DFT results

ZrV₄W intermetallic (space group F-43m, no. 216), at 6 GPa by HISS => calculated Eg 0.00 eV